First-principles data

We ran rev-vdW-DF2 on (CH3)3CN adsorbed on W(110) and found that its shortest N–W bond length between adsorbate and surface is 2.12 angstrom, its d_C–C of the adsorbed species is 1.53 angstrom and its C–N bond length in the adsorbate is 1.51 angstrom.